Zr4Hf3N7 [C2/m] (+2% biaxial strain in the (001) plane) was studied in vdW-DF, where its DOS near E_F (about ±0.4 eV) equals 0.302 states/eV per atom.
TaVC2 [P-6, #174] was studied in r²SCAN, where its DOS near E_F (about ±0.4 eV) equals 0.426 states/eV per atom.
Hf3Ta2Se8Te2 [P3m1, #156] was studied in r²SCAN+rVV10, where its DOS near E_F (about ±0.4 eV) equals 0.345 states/eV per atom.
W2SeTe3 [Pm, #6] (uniaxially strained by +3% along [010], zero transverse strain) was studied in rev-vdW-DF2, where its DOS near E_F (about ±0.4 eV) equals 0.275 states/eV per atom, its strain energy equals 8.547 meV atom⁻¹ and its applied uniaxial stress (σ > 0 for tension) equals 3.598 GPa.
B2NAs [Pm, #6] (+4.5% shear, axes [001] and [010]) was studied in AM05, where its DOS near E_F (about ±0.4 eV) equals 0.122 states/eV per atom.
Within PW91, β-pyrochlore CsW2O6 ((001) in-plane biaxial strain of +2%, no out-of-plane cell relaxation) is found to have a DOS near E_F (about ±0.4 eV) of 0.504 states/eV per atom.
Within PBEsol, Ag5NiSn2 [Pmmn, #59] ((100) in-plane biaxial strain of +1.6%, no out-of-plane cell relaxation) is found to have a DOS near E_F (about ±0.4 eV) of 0.401 states/eV per atom, a strain energy of 5.935 meV atom⁻¹ and a mean biaxial stress (tension positive) of 3.366 GPa.
TaNb2N3 [C2/m, #12] (under an applied pressure of 2.5 GPa) was studied in PBE, where its DOS near E_F (about ±0.4 eV) equals 0.409 states/eV per atom.
Within rVV10, Mg14CuMnO16 [P4/mmm, #123] ((001) in-plane biaxial strain of -2.4%, no out-of-plane cell relaxation) is found to have a DOS near E_F (about ±0.4 eV) of 0.103 states/eV per atom, a spin polarization P close to the Fermi level of 20.48 % and a largest single-site spin moment (m_max) of 3.627 Bohr magnetons.
Within vdW-DF-cx, Sc5Al2P7 [C2/m, #12] ((010) biaxial strain, ε = +2%) is found to have a DOS near E_F (about ±0.4 eV) of 0.167 states/eV per atom, a strain energy of 10.18 meV atom⁻¹ and a mean biaxial stress (tension positive) of 4.328 GPa.
TaMo2SnSe3S5 [P3m1, #156] was studied in PBE+D3(BJ), where its DOS near E_F (about ±0.4 eV) equals 0.330 states/eV per atom.
Nb2Mo2SSe7 [P3m1] was studied in PBE+D3(BJ) (remark: doubtful), where its DOS near E_F (about ±0.4 eV) equals 0.385 states/eV per atom.
WZrTi2Si8 [Amm2, #38] was studied in PBEsol, where its DOS near E_F (about ±0.4 eV) equals 0.403 states/eV per atom.
Li6CdIn5 [P3m1] (-2.4% biaxial strain in the (0001) plane, other dimensions held) was studied in PBEsol (remark: doubtful), where its DOS near E_F (about ±0.4 eV) equals 0.134 states/eV per atom.
Within PBE, TiVO4 [Pc, #7] (uniaxially strained by -2.25% along [010]) is found to have a DOS near E_F (about ±0.4 eV) of 0.355 states/eV per atom, a spin polarization P close to the Fermi level of 92.09 % and a largest single-site spin moment (m_max) of 0.913 Bohr magnetons.
YMn2O4 [R-3m, #166] was studied in PBE, where its DOS near E_F (about ±0.4 eV) equals 0.351 states/eV per atom, its spin polarization P close to the Fermi level equals 98.92 %, its largest single-site spin moment (m_max) equals 3.943 Bohr magnetons and its energy relative to the C2/c phase equals 55.33 meV atom⁻¹.